Simulation summary

## bare, unpassivated (1̄11) surface of the monoclinic polymorph of HfO₂, surface O atom (bonded to 3 Hf, and to Si of the adsorbate; 0.2 Å below the adsorbate-free surface's top heavy atom) beside reacted Si2Cl6 (split into Cl4Si2 (on Hf and O) and 2 × Cl (on Hf)), coverage 0.76 per nm²
r²SCAN ΔSCF on r²SCAN+rVV10 geometries results
remark: its lab check passed, but had no case like this; other products may be lower
O 1s BE (vs. E_vac of the adsorbate-free surface, one-point calibration to experiment): 537.36 eV
O 1s binding energy shift relative to the substrate peak: 1.88 eV
initial-state contribution to the O 1s core-level shift relative to the substrate peak: 1.41 eV
O 1s final-state shift vs. the substrate line: 0.47 eV

## hydroxyl-terminated beta-Ga₂O₃ (010) surface carrying 5.8 OH/nm² at terminal sites and 5.8 OH/nm² at bridging sites
HSE06 ΔSCF on r²SCAN+rVV10 geometries results
remark: its lab check passed, but had no case like this
interior O 1s BE (depth ≈ 6 Å, vs. E_vac, one-point calibration to experiment): 535.76 eV

## SiO₂ (amorphous, 4.1 surface OH per nm²), surface O atom (bonded to H and Si; 0.4 Å below the surface's top heavy atom; one of 4 alike)
PBEsol ΔSCF on r²SCAN+rVV10 geometries results
remark: its lab check passed, but had no case like this; one small patch, and a learned potential made the glass; the surface is metastable, as it has a lower form
E_B(O 1s) (E_vac = 0, calibrated to one experimental line): 538.88 eV
O 1s binding energy shift relative to the substrate peak: 0.72 eV

## Al₂O₃ (amorphous, 7.2 surface OH per nm²), surface O atom (bonded to H and 2 Al; donating an H bond to O; 2.5 Å below the adsorbate-free surface's top heavy atom) beside intact adsorbed WF6, coverage 0.90 per nm²
HSE06 ΔSCF on r²SCAN+rVV10 geometries results
remark: its lab check passed, but had no case like this; one small patch, and a learned potential made the glass; the surface is metastable, as it has a lower form; a bond of the surface opens
O 1s BE (vs. E_vac of the adsorbate-free surface, one-point calibration to experiment): 537.99 eV
O 1s binding energy shift relative to the substrate peak: 2.00 eV

## Mo(110)-(2×1) with 0.5 ML of O in threefold hollow sites, surface O atom (bonded to 3 Mo, and to Al of the adsorbate; 0.1 Å above the adsorbate-free surface's top heavy atom) beside intact adsorbed AlEt3, coverage 0.89 per nm²
RPBE ΔSCF on r²SCAN+rVV10 geometries results
remark: its lab check passed, but had no case like this; at best metastable, as a reacted form is lower
O 1s core-electron binding energy (CEBE) from E_F on a scale anchored to one measured line: 530.77 eV

## InGaZnO₄ (amorphous, 6.9 surface OH per nm²), surface O atom (bonded to Ga, and to Zn of the adsorbate; 0.7 Å above the adsorbate-free surface's top heavy atom) beside the adsorbed product of the step O-H* + O-ZnEt* → (O)2Zn* + C2H6 (earlier: ZnEt2 binds at O-H and loses Et as C2H6), coverage 0.86 per nm²
HSE06 ΔSCF on r²SCAN+rVV10 geometries results
remark: its lab check passed, but had no case like this; one small patch, and a learned potential made the glass; the surface is metastable, as it has a lower form; the product may have lower forms
O 1s BE (vs. E_vac of the adsorbate-free surface, one-point calibration to experiment): 534.73 eV
O 1s binding energy shift relative to the substrate peak: 0.19 eV

## SiO₂ on the (001) surface of Si₀.₅Ge₀.₅ constrained in plane to the silicon lattice, mean line of the regular O atoms inside the amorphous SiO2 in a stack
r²SCAN ΔSCF on HSE06 geometries results
remark: one small model of the interface; the alloy is an ordered stand-in
O 1s binding energy relative to the Si₀.₅Ge₀.₅ VBM, calibrated to one measured peak: 533.13 eV

## hydroxylated (111)-oriented MgO slab with 13.1 bridged OH groups per nm², surface O atom (bonded to 3 Mg, and to Si of the adsorbate; 0.2 Å above the adsorbate-free surface's top heavy atom) beside the adsorbed product of the step O-H* + SiMe3(NMe2) → O-SiMe3* + HNMe2, coverage 1.09 per nm²
HSE06 ΔSCF on r²SCAN+rVV10 geometries results
remark: its lab check passed, but had no case like this; the product may have lower forms
O 1s BE (vs. E_vac of the adsorbate-free surface, one-point calibration to experiment): 533.58 eV
O 1s binding energy shift relative to the substrate peak: 1.49 eV

## Ru(0001)-p(2×2)-O (θ = 1/4, hcp sites), O atom (bonded to O, and to Ru of the surface) of intact adsorbed O2, coverage 0.99 per nm²
PBEsol ΔSCF on r²SCAN+rVV10 geometries results
remark: at best metastable, as a reacted form is lower
O 1s core-electron binding energy (CEBE) from E_F on a scale anchored to one measured line: 530.62 eV

## β-Si₃N₄(0001) slab terminated by 6.0 NH₂ and 6.0 NH per square nanometer of surface, O atom (bonded to C; accepting an H bond from N, accepting an H bond from O) of intact adsorbed hexafluoroacetylacetone (enol), coverage 0.67 per nm²
r²SCAN ΔSCF on r²SCAN+rVV10 geometries results
remark: its lab check passed, but had no case like this; at best metastable, as a reacted form is lower
O 1s BE (vs. E_vac of the adsorbate-free surface, one-point calibration to experiment): 534.52 eV